Computed values

| Crystal | Space group | Method | Result |
|---|---|---|---|
| Ta₂FePd | P4/mmm | r²SCAN | μ_0M 0.24 T; degree of spin polarisation at the Fermi energy 37 % |
| HfCoGe₂ | P4/nmm | r²SCAN | plasma energy 3.69 eV; v_F,rms 4.50 ×10⁵ m/s; bulk resistivity × electron mean free path 17.8 ×10⁻¹⁶ Ω m²; minimum unscreened plasma frequency 3.26 eV; maximum plasma frequency 3.88 eV; ρλ product along the best axis 16.4 ×10⁻¹⁶ Ω m² |